Simulation summary

| Crystal | Space group | Method | K$_{0}$ [GPa] |
|---|---|---|---|
| Ti$_{3}$CuAl$_{2}$ | P2/m | EAM (force field) | 100 |
| Cu$_{3}$Ti | Fm$\bar{3}$m | DFT-PBEsol | 158 |
| Pt$_{9}$Al$_{2}$Ga | P$\bar{3}$m1 | DFT-PBEsol | 252 |
| SrCaZn | P4/nmm | PET-OMat-S (machine-learned potential) | 20 |
| MgTaPt$_{2}$ | P4/mmm | PET-OMat-S (machine-learned potential) | 153 |
| Pb$_{3}$Bi$_{2}$Te$_{6}$ | R$\bar{3}$m | DFT (LDA) | 44 |
| LaRu$_{2}$In$_{2}$C | P4/mmm | PET-OMAD-S (machine-learned potential) | 137 |
| In$_{6}$PSb$_{5}$ | C222 | DFT-PBEsol | 46 |
| NbPd$_{3}$Zn$_{2}$ | P4/mmm | DFT-PBEsol | 183 |
| VPdAl2 | P4/mmm | DFT-HSE06 | 160 |
| AgSe$_{2}$O$_{5}$ | C2/c | SevenNet-0+D3(BJ) (machine-learned potential) | 17 |
| MgIr$_{2}$Sn$_{2}$ | P$\bar{3}$m1 | MACE-MPA-0 (machine-learned potential) | 117 |
| Hg$_{5}$ZnSe$_{2}$Te$_{4}$ | P3m1 | DFT-PBEsol | 46 |
| KBa2TaO5 | Immm | DFT-PBEsol | 90 |
| TiNbRh$_{4}$Al$_{2}$ | Pmm2 | DFT-PBEsol | 197 |
| Na2Ag2Al | Immm | DFT-PBEsol | 34 |
| Ta$_{5}$Pt$_{3}$ | Cmmm | DFT-HSE06 | 248 |
| Ir3Sn2Pb | R32 | DFT-PBEsol | 163 |
| Sr2SiO4 | Fddd | MACE-MPA-0 (machine-learned potential) | 84 |
| TiNbGeC | P-3m1 | PET-OMat-S (machine-learned potential) | 168 |
| EuLiSF | P4/nmm | HSE12s | 55 |
| Ta$_{2}$Ti$_{2}$GeSi | P4mm | MACE-MPA-0 (machine-learned potential) | 181 |
| La$_{2}$MgO$_{2}$ | I4/mmm | DFT-HSE06 | 41 |
| Ir$_{7}$Ru | P$\bar{6}$m2 | DFT-r2SCAN | 373 |
| Mo2GeSi3 | P4mm | DFT-HSE06 | 217 |
| Sr6STeSe4 | C2/m | PET-MAD-S 1.6 (machine-learned potential) | 44 |
| Mg$_{3}$In$_{2}$O$_{6}$ | R3m | PET-MAD-S 1.6 (machine-learned potential) | 134 |
| Ir4Mg4AlB | C2/m | DFT-PBEsol | 137 |
| Li$_{2}$TeIBr$_{5}$ | Cm | rVV10 | 17 |
| LiCd$_{2}$AlS$_{4}$ | I$\bar{4}$2m | DFT-PBEsol | 52 |
| RbAg5 | P6/mmm | DFT-PBEsol | 63 |
| BaAs$_{2}$Sb | C2/m | PET-OMAD-S (machine-learned potential) | 32 |